crystal & symmetry & functional & result & expt. \\
\hline
La$_4$O$_3$N$_2$ & Cmcm, #63 & DFT (PBE) & computed VBM–CBM gap 0.73 eV & - \\
SiIF5 & Cm & r2SCAN+D4 & heat of formation -2.59 eV/atom & - \\
LaY$_3$O$_6$ & R3, #146 & DFT (PBE) & heat of formation -3.48 eV/atom & - \\
RuP$_4$ & C2/c, #15 & HSE06 hybrid DFT & computed minimum vertical gap between the valence and conduction bands 2.01 eV & RuP4 (r, CdP4 type, P21/c): band gap = 0.38 eV (powder, 300 to 500 K, thermal gap, twice the resistivity activation energy, resistivity vs temperature) \\